DFT results

* decomposition of adsorbed CCCC to adsorbed CCC and adsorbed atomic carbon on the Ru(0001) surface: harmonic transition-state theory on rev-vdW-DF2 (remark: this method missed its lab check on barriers) base-10 logarithm of the forward reaction rate constant in s⁻¹ at 200 °C 1.7, base-10 logarithm of the forward reaction rate constant in s⁻¹ at 300 °C 3.6, base-10 logarithm of the forward reaction rate constant in s⁻¹ at 400 °C 4.9, log10 of the reverse rate constant in s⁻¹ at 300 °C, per site at unit coverages -2.0
* TaN(001)/a-HfO2/TaN(001) stack, N atom (bonded to 5 Ta at 2.22 to 2.45 Å and 1 Hf at 2.36 Å; in the electrode's outer plane) in a stack: LAK ΔSCF on r2SCAN geometries (remark: atoms' shifts narrowly missed their lab check; one small model of the interface) EB(N 1s) relative to EF, calibrated to one measured peak 397.42 eV, EB(N 1s) − mean EB(N 1s, electrode interior) -0.42 eV
* freestanding (112)-oriented tetragonal HfO2 (P42/nmc) thin film with a thickness of 8 cation layers, Miller indices referred to a 3.6 × 3.6 × 5.2 Å cell, 5 H2O adsorbed per 36 Å² surface cell on each side: LDA on r2SCAN+rVV10 geometries (remark: not checked against measurements; the film left that phase as it relaxed, and what it became depends on the search) surface excess energy per unit area relative to the parent crystal and gaseous H2O at 0 K, averaged over both sides -1.865 J/m^2, energy with respect to the bulk monoclinic (P21/c) phase and isolated H2O at 0 K -414.6 meV per cation
* gaseous SiF2(OMe), name: difluoro(methoxo)silicon: ωB97M-V//ωB97X-D3(BJ) Si(3s) character of the attached electron's orbital at the anion's equilibrium geometry 40 %, Si(3p) character of the attached electron's orbital at the anion's equilibrium geometry 36 %, F(2p) character of the attached electron's orbital at the anion's equilibrium geometry 13 %, portion of the geometry-optimised anion's extra-electron orbital falling outside the shells occupied in the free atoms 4 %, rms radius of the anion orbital holding the extra electron after geometry relaxation 1.6 Å
* bilayer-stepped 4H-SiC(000-1), otherwise H-saturated, reaction SiHCl3(g) → SiCl3* + H* (dissociative adsorption; SiCl3 goes to the C atom and H to the Si atom) at an atom of a step's edge and a top atom bonded to it (bare Si and bare C), 2.62 nm² simulation cell: r2SCAN+rVV10 (remark: not checked against measurements) adsorption energy of the reactant before it reacts (negative values mean binding) -0.50 eV, E_rxn (product vs. separated reactants) -3.21 eV
* (010) YF3 surface, ligand transfer F* + Hhfac → hfac* + HF, which hands hfac to a top Y atom (originally bonded to 8 F), in-plane supercell area: 1.66 nm2: r2SCAN+rVV10 zero-point energy correction to the activation barrier, relative to the adsorbed state -0.06 eV, ZPE(TS) − ZPE(separated reactants) -0.03 eV, ΔZPE_ads (before reaction) 0.03 eV
* formation of MoNF2* and HF* from MoNF3* and H* on the (001) facet of β-Mo2N terminated by both molybdenum and nitrogen: optB88-vdW//rev-vdW-DF2 (remark: the same calculation in rev-vdW-DF2 missed its lab check) Ea relative to separately adsorbed reactants 2.31 eV
* uncovered W(110) surface, reaction aniline → NHPh* + H* (dissociative adsorption), 1.13 nm² simulation cell: transition-state theory on r2SCAN+rVV10 (remark: this method missed its lab check on barriers) log10(k/s⁻¹) from the adsorbed state at 100 °C 3.2, log10(k/s⁻¹) from the adsorbed state at 200 °C 5.4, log10(k/s⁻¹) from the adsorbed state at 300 °C 6.8, log10(k/s⁻¹) from the adsorbed state at 400 °C 7.8